First-principles data

- orthorhombic Cu2GeSe3, ε_biax = -0.5% in the (010) plane: WC DOS near EF (about ±0.2 eV) 0.149 states/eV per atom
- Pd1 Si2 [I4/mcm], lattice parameters set to CoSi2 values: HSEsol DOS near EF (about ±0.2 eV) 0.168 states/eV per atom
- Ti2CoP [Amm2]: HSE DOS near EF (about ±0.2 eV) 0.799 states/eV per atom, average vF 2.548 10⁵ m/s
- Co1 Ni5 [P4/mmm], +1.6% strain along the [110] axis, no transverse cell relaxation: r²SCAN DOS near EF (about ±0.2 eV) 1.082 states/eV per atom, spin polarization near EF -75.57 %, largest atomic spin magnetic moment 1.994 Bohr magnetons, strain energy 2.507 meV per atom, applied uniaxial stress (σ > 0 for tension) 4.674 GPa
- O3 Ta2 [C2/c]: SCAN+rVV10 DOS near EF (about ±0.2 eV) 0.183 states/eV per atom
- Sc3Te2Se [P-3m1], -4.5% uniaxial strain along [0001]: GGA-PBEsol DOS near EF (about ±0.2 eV) 0.678 states/eV per atom, strain energy 7.751 meV per atom, applied uniaxial stress (σ > 0 for tension) -2.467 GPa
- As3 Ga5 N2 [R3m]: r²SCAN-L DOS near EF (about ±0.2 eV) 0.098 states/eV per atom
- Ba1 Si1 Zn3 [R3m]: BEEF-vdW DOS near EF (about ±0.2 eV) 0.505 states/eV per atom
- Cu1 Ir1 Ru1 Ti1 [Pmmm]: HSE DOS near EF (about ±0.2 eV) 0.603 states/eV per atom, average vF 4.660 10⁵ m/s
- Ni1 V1 [P21/m]: HSE12s DOS near EF (about ±0.2 eV) 0.836 states/eV per atom, average vF 3.661 10⁵ m/s
- Au3 Ba2 Ga1 [Pmm2]: r²SCAN DOS near EF (about ±0.2 eV) 0.535 states/eV per atom
- Bi1 Cu3 S2 Te2 [Cmm2]: vdW-DF-cx DOS near EF (about ±0.2 eV) 0.423 states/eV per atom